DFT results

We ran mBEEF on a neutral silicon vacancy (VSi) in Hf2NbSiC4 in Pmc21 (32-atom host supercell) and found that its mean density of states in a window of roughly ±0.4 eV centred on E_F is 0.225 states/eV per atom.
When Cs4TeHI(100) surface in I4mm (5.6-Å-thick slab) is calculated with DFT-HSE06, the computed VBM–CBM gap is 2.43 eV.
When substitutional scandium on the zirconium site (ScZr) in Hf3Zr3FeBi2 in P31m (1 of 9 replaced) is calculated with r2SCAN-L (remark: doubtful: it includes the strain energy of another functional's geometry), the substitution energy is -0.32 eV.
When InGa2P3(100) surface in C2/m (17.9-Å-thick slab) is calculated with DFT-r2SCAN, the E_vac − E_CBM is 4.04 eV.
When the (100) surface of PrB4 in P4/mbm (3.6 Å film) is calculated with DFT-PBEsol, the mean density of states in a window of roughly ±0.2 eV centred on E_F is 1.597 states/eV per atom, the spin polarisation in the vicinity of the Fermi level is 76.22 % and the maximum atom-resolved spin moment is 1.945 Bohr magnetons.
When the (010) surface of NbWPd2Si2 in P21/m (5.5 Å film) is calculated with vdW-DF-cx, the mean density of states in a window of roughly ±0.2 eV centred on E_F is 0.770 states/eV per atom.
When Hf2SnS5Se in Cm is calculated with r2SCAN+D3(BJ) (remark: doubtful), the hole conductivity effective mass (directional harmonic mean) is 0.722 mₑ.
When NaAcTe2(11-20) surface in R-3m (9.4-Å-thick slab) is calculated with DFT-HSE06, the surface formation energy is 0.53 J m⁻².
When a neutral Al-on-Mg antisite (next to 2 Cu and 10 Mg) in Mg14CuAl in P-6m2 (48-atom cell) is calculated with DFT-HSE06 (remark: doubtful), the mean density of states in a window of roughly ±0.4 eV centred on E_F is 0.295 states/eV per atom.
When La2RhCo3As4 in P-4m2 is calculated with OFR2 (remark: doubtful: it includes the strain energy of another functional's geometry), the ΔE_f is -0.87 eV/atom.
We ran r2SCAN+rVV10 on ordered MgSn0.5Ge0.5N2 in Pc (remark: doubtful: it includes the strain energy of another functional's geometry) and found that its MgGeN2–MgSnN2 mixing energy (Pna21 endmembers as reference) is 5.264 meV atom⁻¹.
When C substituting for N (next to 1 Si) in HfGe4SiN8 in R3m (1 in 32) is calculated with DFT-r2SCAN, the computed maximum bandgap in the neighbourhood of the Fermi energy is 0.968 eV and the computed E_LUMO − E_HOMO is 0.968 eV.
When RuIrCo4 in Amm2 is calculated with SevenNet-0 (machine-learned potential) (remark: without LO-TO splitting), the highest Γ-point phonon frequency is 266 cm^-1.
When Hf3Ni2Si2Ge2 in Cm is calculated with TM (remark: doubtful: it includes the strain energy of another functional's geometry), the Hf3Ni2Si4–Hf3Ni2Ge4 mixing energy (C2/m endmembers as reference) is 7.516 meV atom⁻¹.
When neutral interstitial iodine (I_i) in Ca2PbI6 in P-31m (27-atom host supercell, chemical potentials taken from the elemental phases) is calculated with MACE-MPA-0+D3(BJ) (machine-learned potential), the E_f is 0.89 eV.
We ran PET-OMat-S (machine-learned potential) on Y2SnN in P63/mmc and found that its elastic stiffness constant C44 is 55.35 GPa, its ν_H is 0.234, its polycrystalline longitudinal sound velocity is 5.220 km s⁻¹, its polycrystalline transverse sound velocity is 3.077 km s⁻¹ and its Debye characteristic temperature from elastic data is 368.7 K.
When BaCuSb(11-20) surface in P63/mmc (9.1-Å-thick slab) is calculated with r2SCAN+D3(BJ), the E_vac − E_CBM is 2.46 eV.
We ran DFT-r2SCAN on substitutional bromine on the selenium site (BrSe) (site 1 of 8) in Hf3Ta2S2Se8 in P1 (1 of 16 replaced) and found that its mean density of states in a window of roughly ±0.4 eV centred on E_F is 0.229 states/eV per atom.
We ran DFT-r2SCAN on Ba2Sr3Pd(100) surface in Immm (8.8-Å-thick slab) and found that its mean nearest-neighbour (NN) spacing is 3.438 Å, its distance between the top and bottom atomic planes of the slab is 6.871 Å and its smallest interatomic separation is 2.953 Å.
We ran DFT-PBEsol on ordered Sr2Ag3Al0.5Ga0.5Sn4 in I-42m and found that its atomic volume is 24.6 Å³ per atom.
We ran DFT-r2SCAN on the (001) surface of SiSn in Fmmm (16.4 Å film, hydrogen-capped) and found that its z_max − z_min of the non-H nuclei in the slab is 14.62 Å and its minimum pair distance r_min (H atoms omitted) is 2.422 Å.
We ran DFT-r2SCAN on Zr2TaNb2VN2 in I4mm and found that its ΔE_f is -0.95 eV/atom.
We ran HSE06+D3 on a two-dimensional crystal of Mg3Sn5O8 in Cmm2 (number of layers: 1) and found that its computed VBM–CBM gap is 2.88 eV.
When a neutral zirconium vacancy (VZr) in ordered Hf0.5Zr0.5Al2 in F-43m (24-atom host supercell) is calculated with MS-B86bl, the mean density of states in a window of roughly ±0.4 eV centred on E_F is 0.405 states/eV per atom.